First-principles data

r²SCAN run on Cu2CdSnSSe3 (Cm) finished: volume = 23.7 A^3/atom
PET-OMat-S (machine-learned potential) run on AuCrPd2 (P4/mmm) finished: volume = 15.6 A^3/atom